Calculated properties

At the DFT-r2SCAN level, monoclinic Li2Cu2TeO6 [C2/m] shows a VB1–VB2 splitting in the spin channel of the VBM of 0.01 eV.

At the r²SCAN+U level, monoclinic NaTiVF6 [C2/c] shows a VB1–VB2 splitting in the spin channel of the VBM of 0.00 eV and a separation of the valence-band edges of the two spin channels of 0.55 eV.

According to DFT-r2SCAN, monoclinic ReP2O7 [P21] has a VB1–VB2 splitting in the spin channel of the VBM of 0.00 eV.

At the r²SCAN+U level, FrFeF6 [R-3m] shows a VB1–VB2 splitting in the spin channel of the VBM of 0.01 eV.

According to r²SCAN+rVV10, monoclinic Rb3Tl4Cl8 [C2/m] has a VB1–VB2 splitting in the spin channel of the VBM of 0.37 eV.

At the DFT-r2SCAN level, rhombohedral Na4ScPu3S8 [R-3m] shows a VB1–VB2 splitting in the spin channel of the VBM of 0.00 eV and a separation of the valence-band edges of the two spin channels of 1.81 eV.

At the DFT-r2SCAN level, manganoquadratite (AgMnAsS3) shows a VB1–VB2 splitting in the spin channel of the VBM of 0.00 eV.

At the DFT-r2SCAN level, monoclinic HgIr2O6 [C2/m] shows a VB1–VB2 splitting in the spin channel of the VBM of 0.07 eV.